DFT results

The (010) surface of InAlBSb3 in Imm2 (4.2 Å film) was studied in PBEsol, where its electron affinity equals 3.98 eV.